With rVV10, we obtain for Hf3WS4Te4 [P3m1, #156] a ρ of 7.509 g/cc, an average nearest-neighbour interatomic distance of 2.726 Å, an a of 3.589 Å, a cell parameter along the c axis of 26.92 Å and an average distance from the Hf site to its 6 nearest neighbors of 2.789 Å.
With DFT-PBE, we obtain for rutile TaO2 [P42/mnm] a ρ of 9.814 g/cc, an average nearest-neighbour interatomic distance of 2.027 Å, an a of 4.997 Å, a cell parameter along the c axis of 2.886 Å and an average distance from the Ta site to its 6 nearest neighbors of 2.066 Å. Experiment gives TaO2 (P42/mnm) a density of 10 g/cm³ (tetragonal, 298 K) and a = 4.709, c = 3.065 Å (tetragonal).
With PBE+D3(BJ), we obtain for rhombohedral indium monoselenide a ρ of 5.500 g/cc, an average nearest-neighbour interatomic distance of 2.661 Å, an a of 4.035 Å, a cell parameter along the c axis of 24.89 Å and a closest interatomic contact involving indium of 2.660 Å. Experimentally, InSe (R3m) has a density of 5.59 g/cm³ (rhombohedral) and a = 4.005, c = 24.96 Å (rhombohedral, X-ray diffraction).
Calculations on Ru3PtNi8 [C2/m] with DFT-PBEsol yield a ρ of 11.55 g/cc, an average nearest-neighbour interatomic distance of 2.504 Å, an a of 8.742 Å, a length of lattice vector b of 5.125 Å, a cell parameter along the c axis of 6.211 Å and a conventional-cell β of 91.05 °.
Calculations on silicon with DFT-PBE yield a ρ of 2.279 g/cc, an average nearest-neighbour interatomic distance of 2.369 Å, an a of 5.470 Å and an average distance from the Si site to its 4 nearest neighbors of 2.369 Å. Experimentally, it has a density of 2.33 g/cm³ (diamond type) and a = 5.43 Å (face-centred cubic).
Calculations on CdMg3S4 [P3m1] with DFT-PBE yield a ρ of 2.733 g/cc, an average nearest-neighbour interatomic distance of 2.476 Å, an a of 4.076 Å, a cell parameter along the c axis of 13.24 Å and an average distance from the Mg site to its 4 nearest neighbors of 2.475 Å.
Calculations on ordered Mg0.5Hg0.5O [Amm2, #38] with DFT-PBE yield a ρ of 7.999 g/cc, an average nearest-neighbour interatomic distance of 2.165 Å, an a of 4.346 Å, a length of lattice vector b of 4.385 Å, a cell parameter along the c axis of 16.79 Å and an average distance from the Hg site to its 6 nearest neighbors of 2.520 Å.
With rVV10, we obtain for TiZr3S5Se3 [P3m1, #156] a ρ of 4.262 g/cc, an average nearest-neighbour interatomic distance of 2.588 Å, an a of 3.692 Å, a cell parameter along the c axis of 23.72 Å and an average distance from the Zr site to its 6 nearest neighbors of 2.625 Å.
Calculations on Ga3GdO6 [Cm, #8] with DFT-PBEsol yield a ρ of 6.347 g/cc, an average nearest-neighbour interatomic distance of 1.902 Å, an a of 12.63 Å, a length of lattice vector b of 3.232 Å, a cell parameter along the c axis of 6.032 Å and a conventional-cell β of 100.6 °.
With r²SCAN+D3(BJ), we obtain for H2S [P42nm] a ρ of 1.324 g/cc and an average nearest-neighbour interatomic distance of 1.351 Å. Experiment gives H2S (phase not stated) a density of 1.12 g/cm³ (187.6 K, solid at melting point).
With DFT-PBE, we obtain for MnWSb2 [P-3m1] a ρ of 9.704 g/cc, an average nearest-neighbour interatomic distance of 2.737 Å, an a of 4.029 Å, a cell parameter along the c axis of 5.870 Å and an average distance from the Mn site to its 8 nearest neighbors of 2.776 Å.
With DFT-PBEsol, we obtain for Ni5CoIrMn [Pmmm, #47] a ρ of 11.15 g/cc, an average nearest-neighbour interatomic distance of 2.483 Å, an a of 3.599 Å, a length of lattice vector b of 4.981 Å, a cell parameter along the c axis of 4.982 Å and an average distance from the Ir site to its 12 nearest neighbors of 2.512 Å.
With DFT-r2SCAN, we obtain for NbWHf2O8 [Cm] a ρ of 8.114 g/cc, an average nearest-neighbour interatomic distance of 1.992 Å, an a of 10.50 Å, a length of lattice vector b of 4.088 Å, a cell parameter along the c axis of 7.810 Å and a conventional-cell β of 111.6 °.
With DFT-r2SCAN, we obtain for GaIn2ScN4 [C2/m, #12] a ρ of 7.157 g/cc, an average nearest-neighbour interatomic distance of 2.218 Å, an a of 10.60 Å, a length of lattice vector b of 3.203 Å, a cell parameter along the c axis of 5.553 Å and a conventional-cell β of 99.75 °.
With DFT-PBE, we obtain for antimony [P6/mmm, #191] (pressure: 1 GPa) a ρ of 7.055 g/cc, an average nearest-neighbour interatomic distance of 3.076 Å and an average distance from the Sb site to its 12 nearest neighbors of 3.652 Å. Measurements on Sb (phase not stated) at ambient pressure find a density of 6.691 g/cm³ (298 K, compressed).
Calculations on Ag3Pd2 [P4/mmm, #123] with DFT (LDA) yield a ρ of 11.62 g/cc, an average nearest-neighbour interatomic distance of 2.708 Å, an a of 3.196 Å, a cell parameter along the c axis of 15.02 Å and a first-shell ⟨d⟩ at the Ag site of 2.773 Å.